DFT results

Formula & Space group & System & Functional & Remark & max. power factor/τ (T = 300 K) [×10¹⁰ W/(m K² s)] & max. power factor/τ (T = 600 K) [×10¹⁰ W/(m K² s)] & max. power factor/τ (T = 900 K) [×10¹⁰ W/(m K² s)] \\
\hline
SnAgLaTe₃ & P2₁/m & p-type transport & r2SCAN with spin–orbit coupling & The undoped crystal's own electrons and holes change the coefficient by 10 μV/K or more up to 10¹⁸ per cm³ at 900 K, and the second set's often at heavier doping and lower temperature too. Those values hang on the gap, and on giving electrons and holes the same relaxation time. r2SCAN usually makes a gap too narrow. HSE06 gives these bands a gap of 1.10 eV & 3.4 & 8.3 & 14 \\
Sn₂Ru₃Ta₂ & R3m & electron carriers & r2SCAN with spin–orbit coupling & The undoped crystal's own electrons and holes change the coefficient by 10 μV/K or more up to 10¹⁸ per cm³ at 600 K and up to 10¹⁹ at 900 K, and the second set's often at heavier doping and lower temperature too. Those values hang on the gap, and on giving electrons and holes the same relaxation time. HSE06 gives these bands a gap of 0.84 eV & 7.4 & 18 & 29 \\
TiNb3O6 & R-3 & holes & HSE06 with spin–orbit coupling & - & 10 & 17 & 18 \\
NaB₃H₈ & Pmn2₁ & p-type transport & r2SCAN with spin–orbit coupling & - & 14 & 23 & 27 \\